r2SCAN ΔSCF on r2SCAN+rVV10 geometries run on bare Ru(0001), C atom (in C5H5Co; bonded to H, 2 C and Co; one of 5 alike) of the adsorbed product of the step Co(C5H5)(CO)* → Co(C5H5)* + CO* (earlier: CoCp(CO)2 dissociates at its bond to CO), coverage 0.99 per nm² (remark: not checked against measurements; not fully relaxed in its magnetic state; may be in another magnetic state; the product may have lower forms) finished: core-level C 1s binding-energy shift (relative to C bonded to H, 2 C and Co in gaseous CoCp(CO)2, after adding the adsorbate-free surface's work function) = -1.64 eV, initial-state part of the C 1s shift (relative to C bonded to H, 2 C and Co in gaseous CoCp(CO)2, after adding the adsorbate-free surface's work function) = 0.68 eV, final-state (screening) part of the C 1s shift (relative to C bonded to H, 2 C and Co in gaseous CoCp(CO)2, after adding the adsorbate-free surface's work function) = -2.32 eV
PBEsol ΔSCF on r2SCAN+rVV10 geometries run on α-cristobalite SiO2(101) slab with single (Q3) silanols at a coverage of 4.9 nm⁻², C atom (bonded to 2 H, C and Al; C-C 1.54 Å, C-Al 1.98 Å) of intact adsorbed Al(iBu)3, coverage = 0.61/nm2 (remark: not checked against measurements) finished: core-level C 1s binding-energy shift (relative to C bonded to 2 H, C and Al in gaseous Al(iBu)3) = -0.94 eV
PBEsol ΔSCF on r2SCAN+rVV10 geometries run on Al2O3(0001) (α phase, clean surface), C atom (in CH3; bonded to 3 H, and to Al of the surface; one of 2 alike) of reacted GaMe3 (split into CH3Ga (on O) and 2 × CH3 (on Al)), coverage = 0.73/nm2 (remark: not checked against measurements; other products may be lower) finished: C 1s core-level shift (CLS) referenced to C with 3 H and one Ga as bonded neighbors in the free TMGa molecule = -1.71 eV
PBEsol ΔSCF on r2SCAN+rVV10 geometries run on hydroxylated monoclinic HfO2(-111), with 2.3 terminal OH and 2.3 bridging OH per nm², C atom (bonded to 3 H and N; one of 3 alike) of intact adsorbed Hf(NEtMe)4, coverage 0.76 per nm² (remark: not checked against measurements) finished: change in C 1s binding energy from its value for C bonded to 3 H and one N in tetrakis(ethylmethylamido)hafnium(IV) vapour = -0.49 eV
RPBE ΔSCF on r2SCAN+rVV10 geometries run on Mo(110), with half a layer of O in threefold hollows (2×1), C atom (in C9H17N2Zr; bonded to 3 H and N; one of 4 alike) of reacted ZrCp(NMe2)3 (split into C9H17N2Zr (on Mo and O) and C2H6N (on Mo)), coverage 0.89 per nm² (remark: not checked against measurements; other products may be lower) finished: C 1s binding energy shift relative to C bonded to 3 H and N in gas-phase CpZr(NMe2)3, with the work function of the adsorbate-free surface added = -0.79 eV
PBEsol ΔSCF on r2SCAN+rVV10 geometries run on dimerized Si(100) (2×1) with a monolayer of H, one on each dimer atom, C atom (in C3H8N; bonded to 3 H and C) of the adsorbed product of the step Si-H* + Hf(NEtMe)4 → Si-NEtMe* + HfH(NEtMe)3, coverage = 0.85/nm2 (remark: not checked against measurements; the product may have lower forms) finished: ΔBE(C 1s) vs. C bonded to 3 H and 1 C in Hf(NEtMe)4(g) = -0.63 eV